Calculated properties

the decomposition of chemisorbed or physisorbed AlH(CH3)2 to surface-bound Al(CH3)2 and H on Al/Ni-terminated NiAl(110) was studied in harmonic transition-state theory on rev-vdW-DF2 (remark: this method missed its lab check on barriers), where its log₁₀ of the forward rate constant kf (s⁻¹) at 200 °C equals 12.9, its log₁₀ of the forward rate constant kf (s⁻¹) at 300 °C equals 13.0, its log₁₀ of the forward rate constant kf (s⁻¹) at 400 °C equals 13.1, its common logarithm of the rate constant of the back reaction in s⁻¹ per site, at 300 °C and unit coverages equals 11.6 and its log₁₀ of the surface reaction probability per collision from the gas phase at 300 °C equals 0.0.
the reaction Al(C2H5)2(Cp)* → Al(C2H5)(Cp)* + C2H5* on Al-terminated Al3Ti(110) was studied in harmonic transition-state theory on RPBE//rev-vdW-DF2 (remark: the barrier may be far too high, as the path may not begin at the reactant's lowest pose; the saddle is mainly another motion than the bond's breaking; the reactant is unbound in this method, so this means little), where its log₁₀ of the forward rate constant kf (s⁻¹) at 200 °C equals 9.3, its log₁₀ of the forward rate constant kf (s⁻¹) at 300 °C equals 10.0 and its log₁₀ of the forward rate constant kf (s⁻¹) at 400 °C equals 10.5.
CH3CHC(ads) → CH2CHC(ads) + H(ads) on Al-terminated γ-TiAl(110) was studied in harmonic transition-state theory on r2SCAN+rVV10//rev-vdW-DF2 (remark: the same calculation in rev-vdW-DF2 missed its lab check on barriers; the slab's lower magnetic state isn't used), where its log₁₀ of the forward rate constant kf (s⁻¹) at 200 °C equals 1.1, its log₁₀ of the forward rate constant kf (s⁻¹) at 300 °C equals 3.1, its log₁₀ of the forward rate constant kf (s⁻¹) at 400 °C equals 4.6 and its common logarithm of the rate constant of the back reaction in s⁻¹ per site, at 300 °C and unit coverages equals 2.0.
Within harmonic transition-state theory on r2SCAN+rVV10//rev-vdW-DF2, the dissociation of TaF3* into TaF2* and F* on N-terminated ε-TaN(10-11) (remark: the same calculation in rev-vdW-DF2 missed its lab check on barriers) is found to have a log₁₀ of the forward rate constant kf (s⁻¹) at 200 °C of 8.3, a log₁₀ of the forward rate constant kf (s⁻¹) at 300 °C of 9.1, a log₁₀ of the forward rate constant kf (s⁻¹) at 400 °C of 9.6, a common logarithm of the rate constant of the back reaction in s⁻¹ per site, at 300 °C and unit coverages of 4.8 and a log₁₀ of the surface reaction probability per collision from the gas phase at 300 °C of 0.0.
CCHCCHCO* dissociation into CHCCHC* and CO* on Co(0001) was studied in harmonic transition-state theory on RPBE//rev-vdW-DF2, where its log₁₀ of the forward rate constant kf (s⁻¹) at 200 °C equals 10.0, its log₁₀ of the forward rate constant kf (s⁻¹) at 300 °C equals 10.6, its log₁₀ of the forward rate constant kf (s⁻¹) at 400 °C equals 11.1 and its common logarithm of the rate constant of the back reaction in s⁻¹ per site, at 300 °C and unit coverages equals 2.2.
Within harmonic transition-state theory on optB88-vdW//rev-vdW-DF2, the bond scission of adsorbed SiHCl that gives SiH* and Cl* on copper (111) (remark: the same calculation in rev-vdW-DF2 missed its lab check on barriers) is found to have a log₁₀ of the forward rate constant kf (s⁻¹) at 200 °C of 9.0, a log₁₀ of the forward rate constant kf (s⁻¹) at 300 °C of 9.6, a log₁₀ of the forward rate constant kf (s⁻¹) at 400 °C of 10.0 and a common logarithm of the rate constant of the back reaction in s⁻¹ per site, at 300 °C and unit coverages of 9.8.
Within harmonic transition-state theory on RPBE//rev-vdW-DF2, the splitting of surface-bound WI into adsorbed tungsten and iodine atoms on Si-terminated tetragonal WSi2(112) is found to have a log₁₀ of the forward rate constant kf (s⁻¹) at 200 °C of -5.6, a log₁₀ of the forward rate constant kf (s⁻¹) at 300 °C of -2.4, a log₁₀ of the forward rate constant kf (s⁻¹) at 400 °C of -0.2 and a common logarithm of the rate constant of the back reaction in s⁻¹ per site, at 300 °C and unit coverages of 6.6.
the decomposition of chemisorbed or physisorbed AlFI to surface-bound AlF and I on Al/Ir-terminated IrAl(110) was studied in harmonic transition-state theory on optB88-vdW//rev-vdW-DF2 (remark: the same calculation in rev-vdW-DF2 missed its lab check on barriers; DFT didn't follow the whole path), where its log₁₀ of the forward rate constant kf (s⁻¹) at 200 °C equals 10.3, its log₁₀ of the forward rate constant kf (s⁻¹) at 300 °C equals 10.7, its log₁₀ of the forward rate constant kf (s⁻¹) at 400 °C equals 10.9 and its common logarithm of the rate constant of the back reaction in s⁻¹ per site, at 300 °C and unit coverages equals 7.1.